Calculated properties

compound & space group & case & functional & remark & energy of formation [eV/atom] & lab value \\
\hline
TaWS4 & Pmmn & - & HSE06+D3(BJ) & doubtful: it includes the strain energy of another functional's geometry & -1.12 & - \\
HfTa2TiSe8 & Cm & sheet, 1 layer & r2SCAN+D3(BJ) & - & -1.06 & - \\
GaAlBAs$_{2}$P & C2 & - & WC & doubtful: it includes the strain energy of another functional's geometry & -0.14 & - \\
PdPt$_{4}$Ag$_{3}$ & Amm2 & - & PET-OMAD-S (machine-learned potential) & - & -0.01 & - \\
WReSe$_{4}$ & Pmmn & - & DFT (r2SCAN) & doubtful: it includes the strain energy of another functional's geometry & -0.38 & - \\
MgAg2SiTeS3 & Cm & - & DFT (r2SCAN) & - & -0.64 & - \\
BaCaMg$_{4}$Bi$_{4}$ & Cmmm & - & DFT (r2SCAN) & - & -0.65 & - \\
Sc$_{8}$C$_{4}$Sb$_{2}$AsP & Imm2 & - & PET-OMat-S (machine-learned potential) & - & -0.82 & - \\
MgCd$_{4}$Se$_{5}$ & Cm & - & vdW-DF-cx & doubtful: it includes the strain energy of another functional's geometry & -0.72 & - \\
Hg3STe2 & Cmc21 & - & DFT (r2SCAN) & - & -0.19 & - \\
WMo$_{2}$Se$_{6}$ & Cm & 2D form, 1 monolayer & rev-vdW-DF2 & - & -0.57 & - \\
Sr$_{4}$Ag$_{3}$AuBi$_{4}$ & P$\bar{4}$3m & - & SevenNet-l3i5 (machine-learned potential) & - & -0.62 & - \\
Cu$_{2}$ZnSiSSe$_{3}$ & Cm & - & DFT-LDA & doubtful: it includes the strain energy of another functional's geometry & -0.43 & - \\
ScZrNi$_{2}$ & Fm$\bar{3}$m & - & r2SCAN+rVV10 & doubtful: it includes the strain energy of another functional's geometry & -0.42 & - \\
Al$_{2}$S$_{3}$ & R$\bar{3}$c & - & PET-MAD-S 1.6 (machine-learned potential) & - & -1.23 & Al2S3 (P61): formation enthalpy = -172.9 kcal/mol (298 K, combustion microbomb calorimetry) \\
Rb3RhClF5 & Cm & - & DFT (PBEsol) & - & -2.19 & - \\
Hf$_{3}$Ni$_{2}$Si$_{3}$Ge & Cm & - & DFT (r2SCAN) & - & -0.74 & - \\
FeRuCoNi & Fmmm & - & RPA@PBEsol & doubtful: it includes the strain energy of another functional's geometry & 0.10 & - \\
Ru$_{2}$CoCuAl$_{2}$ & P4/mmm & - & vdW-DF2 & doubtful: it includes the strain energy of another functional's geometry & -0.20 & - \\
Y2Sc4InGaC2 & I4/mmm & - & hybrid DFT (HSE06) & - & -0.75 & - \\
VCu3O6 & Cmc21 & - & DFT-LDA & doubtful: it includes the strain energy of another functional's geometry & -1.25 & - \\
rhombohedral SiSbTe₃ & R3̄ & - & optPBE-vdW & - & -0.12 & - \\
CuNi5Sb2 & I4/mmm & - & DFT (r2SCAN) & - & -0.06 & - \\
Ba$_{6}$FeCoC$_{8}$ & P$\bar{1}$ & - & PET-OMat-S (machine-learned potential) & - & 0.03 & - \\